[r2SCAN+U+rVV10] SnMnTlBr5 in No. 15: principal EFG component Vzz at the Sn site = -8.19 ×10²¹ V/m², Sn quadrupolar asymmetry parameter ηQ = 0.08
[r2SCAN+rVV10] BiAg2GeSe4 in No. 31: principal EFG component Vzz at the Ge site = 2.26 ×10²¹ V/m², Ge quadrupolar asymmetry parameter ηQ = 0.07, absolute value of the nuclear quadrupole coupling constant of germanium = 10.7 MHz, frequency of the uppermost Ge NQR line = 1.78 MHz
[DFT (r2SCAN)] Sc4CoCu2Al in R-3m: principal EFG component Vzz at the Co site = 1.79 ×10²¹ V/m², Co quadrupolar asymmetry parameter ηQ = 0.00, absolute value of the nuclear quadrupole coupling constant of cobalt = 18.2 MHz, frequency of the uppermost Co NQR line = 3.89 MHz, principal EFG component Vzz at the Cu site = -0.59 ×10²¹ V/m², Cu quadrupolar asymmetry parameter ηQ = 0.00
[r2SCAN+U] Tc2NiRbO8 in No. 12: principal EFG component Vzz at the Rb site = -5.67 ×10²¹ V/m², Rb quadrupolar asymmetry parameter ηQ = 0.01, absolute value of the nuclear quadrupole coupling constant of rubidium = 18.3 MHz, frequency of the uppermost Rb NQR line = 9.16 MHz, principal EFG component Vzz at the Ni site = -1.26 ×10²¹ V/m², Ni quadrupolar asymmetry parameter ηQ = 0.39
[DFT (r2SCAN)] Zn2IrMgSr in No. 123: principal EFG component Vzz at the Sr site = -0.35 ×10²¹ V/m², Sr quadrupolar asymmetry parameter ηQ = 0.00, absolute value of the nuclear quadrupole coupling constant of strontium = 2.58 MHz, frequency of the uppermost Sr NQR line = 0.430 MHz, principal EFG component Vzz at the Mg site = -4.55 ×10²¹ V/m², Mg quadrupolar asymmetry parameter ηQ = 0.00
[DFT (r2SCAN)] Mo3V4Ti in No. 123: principal EFG component Vzz at the Ti site = -0.02 ×10²¹ V/m², principal EFG component Vzz at the V site = -1.32 ×10²¹ V/m², V quadrupolar asymmetry parameter ηQ = 0.89, absolute value of the nuclear quadrupole coupling constant of vanadium = 1.66 MHz, frequency of the uppermost V NQR line = 0.325 MHz
[DFT (r2SCAN)] Ir3U3Sb4 in No. 220: principal EFG component Vzz at the Sb site = -7.20 ×10²¹ V/m², Sb quadrupolar asymmetry parameter ηQ = 0.13, absolute value of the nuclear quadrupole coupling constant of antimony = 94.6 MHz, frequency of the uppermost Sb NQR line = 28.3 MHz
[DFT (r2SCAN)] NaTeO2Cl in P21/m: principal EFG component Vzz at the Cl site = -2.48 ×10²¹ V/m², Cl quadrupolar asymmetry parameter ηQ = 0.29, absolute value of the nuclear quadrupole coupling constant of chlorine = 4.90 MHz, frequency of the uppermost Cl NQR line = 2.49 MHz
[DFT (r2SCAN)] Ca4PdIn in C2/c: principal EFG component Vzz at the Pd site = -11.4 ×10²¹ V/m², Pd quadrupolar asymmetry parameter ηQ = 0.14, absolute value of the nuclear quadrupole coupling constant of palladium = 182 MHz, frequency of the uppermost Pd NQR line = 54.4 MHz, principal EFG component Vzz at the In site = -6.78 ×10²¹ V/m², In quadrupolar asymmetry parameter ηQ = 0.76
[DFT (r2SCAN)] Au2PtY in No. 63: principal EFG component Vzz at the Y site = 6.80 ×10²¹ V/m², Y quadrupolar asymmetry parameter ηQ = 0.23
[r2SCAN+U] GaFeF6 in No. 148: principal EFG component Vzz at the F site = 12.8 ×10²¹ V/m², F quadrupolar asymmetry parameter ηQ = 0.21
[DFT (r2SCAN)] DyNiIn2 in Cmcm: principal EFG component Vzz at the Ni site = 2.84 ×10²¹ V/m², Ni quadrupolar asymmetry parameter ηQ = 0.59, absolute value of the nuclear quadrupole coupling constant of nickel = 11.1 MHz, frequency of the uppermost Ni NQR line = 5.88 MHz, principal EFG component Vzz at the In site = 9.11 ×10²¹ V/m², In quadrupolar asymmetry parameter ηQ = 0.04
[DFT (r2SCAN)] Sr(OH)At in Pnma: principal EFG component Vzz at the At site = 6.66 ×10²¹ V/m², At quadrupolar asymmetry parameter ηQ = 0.32
[r2SCAN+U] NpAcLiO5 in No. 15: principal EFG component Vzz at the Li site = 0.121 ×10²¹ V/m², Li quadrupolar asymmetry parameter ηQ = 0.62, absolute value of the nuclear quadrupole coupling constant of lithium = 0.117 MHz, frequency of the uppermost Li NQR line = 0.062 MHz, principal EFG component Vzz at the Ac site = 67.8 ×10²¹ V/m², Ac quadrupolar asymmetry parameter ηQ = 0.12
[DFT (r2SCAN)] NiTiAs2 in No. 62: principal EFG component Vzz at the Ti site = 1.07 ×10²¹ V/m², Ti quadrupolar asymmetry parameter ηQ = 0.15, absolute value of the nuclear quadrupole coupling constant of titanium = 6.40 MHz, frequency of the uppermost Ti NQR line = 1.37 MHz, principal EFG component Vzz at the Ni site = -2.50 ×10²¹ V/m², Ni quadrupolar asymmetry parameter ηQ = 0.83
[DFT (r2SCAN)] Ni2ZrHf2 in No. 127: principal EFG component Vzz at the Hf site = 11.7 ×10²¹ V/m², Hf quadrupolar asymmetry parameter ηQ = 0.70, absolute value of the nuclear quadrupole coupling constant of hafnium = 955 MHz, frequency of the uppermost Hf NQR line = 194 MHz, principal EFG component Vzz at the Zr site = 7.68 ×10²¹ V/m², Zr quadrupolar asymmetry parameter ηQ = 0.00
[DFT (r2SCAN)] CuZnSb2 in Amm2: principal EFG component Vzz at the Cu site = 1.76 ×10²¹ V/m², Cu quadrupolar asymmetry parameter ηQ = 0.92, absolute value of the nuclear quadrupole coupling constant of copper = 9.38 MHz, frequency of the uppermost Cu NQR line = 5.31 MHz, principal EFG component Vzz at the Zn site = 4.91 ×10²¹ V/m², Zn quadrupolar asymmetry parameter ηQ = 0.34
[r2SCAN+rVV10] TaHfSe4 in No. 12: principal EFG component Vzz at the Hf site = -11.1 ×10²¹ V/m², Hf quadrupolar asymmetry parameter ηQ = 0.33, absolute value of the nuclear quadrupole coupling constant of hafnium = 901 MHz, frequency of the uppermost Hf NQR line = 191 MHz, principal EFG component Vzz at the Ta site = -14.0 ×10²¹ V/m², Ta quadrupolar asymmetry parameter ηQ = 0.37
[r2SCAN+rVV10] SnY4S2 in No. 63: principal EFG component Vzz at the Sn site = -12.7 ×10²¹ V/m², Sn quadrupolar asymmetry parameter ηQ = 0.50, principal EFG component Vzz at the S site = 1.71 ×10²¹ V/m², S quadrupolar asymmetry parameter ηQ = 0.93, absolute value of the nuclear quadrupole coupling constant of sulfur = 2.87 MHz, frequency of the uppermost S NQR line = 1.63 MHz
[DFT (r2SCAN)] YCu6Al5 in Fddd: principal EFG component Vzz at the Y site = 3.90 ×10²¹ V/m², Y quadrupolar asymmetry parameter ηQ = 0.42
[r2SCAN+rVV10] SnBiP in C2/m: principal EFG component Vzz at the P site = -4.60 ×10²¹ V/m², P quadrupolar asymmetry parameter ηQ = 0.90
[r2SCAN+rVV10] InAgLa2Te5 in No. 36: principal EFG component Vzz at the Ag site = 4.48 ×10²¹ V/m², Ag quadrupolar asymmetry parameter ηQ = 0.74, principal EFG component Vzz at the In site = 7.17 ×10²¹ V/m², In quadrupolar asymmetry parameter ηQ = 0.72, absolute value of the nuclear quadrupole coupling constant of indium = 134 MHz, frequency of the uppermost In NQR line = 21.3 MHz
[DFT (r2SCAN)] TaNbMn in I4mm: principal EFG component Vzz at the Ta site = 4.06 ×10²¹ V/m², Ta quadrupolar asymmetry parameter ηQ = 0.00, absolute value of the nuclear quadrupole coupling constant of tantalum = 311 MHz, frequency of the uppermost Ta NQR line = 66.7 MHz, principal EFG component Vzz at the Nb site = 1.52 ×10²¹ V/m², Nb quadrupolar asymmetry parameter ηQ = 0.00
[DFT (r2SCAN)] LuBaHO2 in No. 154: principal EFG component Vzz at the Ba site = -8.90 ×10²¹ V/m², Ba quadrupolar asymmetry parameter ηQ = 0.52, absolute value of the nuclear quadrupole coupling constant of barium = 50.8 MHz, frequency of the uppermost Ba NQR line = 26.5 MHz, principal EFG component Vzz at the Lu site = -20.1 ×10²¹ V/m², Lu quadrupolar asymmetry parameter ηQ = 0.42